DFT results

TiGeSi (Cmcm), element: Si, hole: whole by r²SCAN, with a whole hole => position of the first maximum in the first derivative of the full-core-hole Si K-edge XAS spectrum 1839.4 eV, energy of the first absorption maximum at the silicon K edge in the full-core-hole (FCH) approximation 1843.3 eV, cross-section σ at the first silicon K-edge NEXAFS peak with a full 1s hole 0.204 Mb, photon energy of the most intense Si 1s NEXAFS resonance with a full core hole 1843.3 eV
Co2Pd3 (R-3m) by r2SCAN => E_form 0.05 eV atom⁻¹
TiMnFe4(12-32) surface (P-3m1) by r2SCAN => γ_surf 2.33 J/m^2
AgCd2GaTe4 (I-42m) by r²SCAN+rVV10 => E_form -0.40 eV atom⁻¹
SrPtGa (Pnma), without spin polarization by r2SCAN => theoretical band gap 0.00 eV
Ca2OsH6 (Fm-3m) by r2SCAN => E_form -0.71 eV atom⁻¹
Li2CaI4 (Cmmm) by diffusion Monte Carlo on cohesion (with LDA's fixed nodes, against r²SCAN+rVV10) => ΔE_coh (DMC − DFT) -0.07 eV atom⁻¹
Ba3La4O9 (R3) by the RPA on the volume (on r²SCAN's orbitals) => V_0 (RPA) 19.70 Å^3/atom
orthorhombic SnWO4(100) surface by r2SCAN => γ_surf 0.37 J/m^2
Mn2Pd9Bi (P4/mmm) by r2SCAN (remark: the magnetic order is undecided) => maximum on-site magnetic moment 4.19 μ_B, μ_0M_s 0.61 T, Fermi-level spin polarization magnitude 20 %, energy gain of the FM state over the most stable alternative spin configuration 2 meV per magnetic atom
Mg6Ni16As7 (Fm-3m) by r2SCAN => K_0 151 GPa
rock-salt VC (Fm-3m) by r2SCAN => shear elastic modulus 229 GPa, elastic modulus 555 GPa [observed: shear modulus 163 GPa (polycrystal, 298 K), Young's modulus 434 GPa (ceramic, 298 K, self-bonded sintered compact)]
Sc2Ti2O7(100) surface (Fd-3m) by r2SCAN (remark: perhaps lowered by a distortion) => γ_surf 1.25 J/m^2
AlB2-type MgB2 (P6/mmm) by r2SCAN => net magnetization 0.00 Bohr magnetons per atom
CsTa(PO4)2 (P-3m1) by r2SCAN => theoretical band gap 3.78 eV
TiPN3 (C2/c), without spin polarization by r2SCAN => K_0 215 GPa
Y3Ag(021) surface (Pnma) by r2SCAN => γ_surf 1.16 J/m^2
CaCu5-type YCu5 by revTPSS => E_form -0.17 eV atom⁻¹
NaCuSe2 (Pnnm) by HSE06 => theoretical direct band gap 1.48 eV
Ca2TaMoO6 (P21/c) by r²SCAN+U => maximum on-site magnetic moment 1.70 μ_B, μ_0M_s 0.00 T, energy gain of the FM state over the most stable alternative spin configuration -14.1 meV per magnetic atom
Sc4SiS2 (Cmcm) by r²SCAN, harmonic => min. optical phonon freq. at Γ (DFT-r2SCAN, neg. if imag.) -62 1/cm, max. phonon frequency at q = 0 (r2SCAN, without NAC) 390 1/cm, minimum r2SCAN phonon frequency at cell-doubling zone-boundary points (negative if imaginary) -68 1/cm, phonon ω_min (r2SCAN, negative if imaginary, else 0) -68 1/cm, max. phonon freq. (r2SCAN) 391 1/cm
Mn4Al3 (I4/mmm), without spin polarization by r2SCAN => E_form 0.03 eV atom⁻¹
Tc3Pd (P63/mmc) by r2SCAN => mean atomic volume 14.3 Å^3/atom
Ti2Ge(001) surface (I4/mcm) by r2SCAN => γ_surf 2.11 J/m^2